InGaZnO4 (amorphous, low density, 4.75 g/cm³), interstitial H (charge -1; with two electrons trapped on metals) by DFT-r2SCAN (remark: not checked against measurements; a learned potential made the glass; with the core hole its sign may differ; some sites may ionize in a larger cell; some sites aren't minima in HSE06; some sites include a lasting rearrangement of the glass; most sites are probably less stable than at charge +1) -> site-to-site 1σ variation in the initial-state O 1s CLS for 34 sites, each an average over O within 4 Å of the defect other than hydroxyl O, relative to the same atoms without the defect 0.14 eV
amorphous phase of In-Ga-Zn-O with 5:1:3 cation stoichiometry, interstitial H (charge +1) by DFT-r2SCAN (remark: not checked against measurements; a learned potential made the glass; with the core hole its sign may differ; some sites aren't minima in HSE06; some sites include a lasting rearrangement of the glass) -> site-to-site 1σ variation in the initial-state O 1s CLS for 25 sites, each an average over O within 4 Å of the defect other than hydroxyl O, relative to the same atoms without the defect 0.07 eV